DFT results

Calculations on interstitial Zr in monoclinic ZrO2 (P21/c) (charge +1, spin 1/2, about C1 symmetry, nucleus: Zr with 7 O at 2.05 to 2.28 Å, 5.32 Å from the atom with the most spin) with PBEsol on HSE06 geometries (remark: hardly checked against measurements for such a metal; the orbital term is left out, and may be large; the isotropic part lacks core polarization) yield an axial ⁹¹Zr hyperfine coupling b (A∥ = a + 2b) of -0.52 MHz.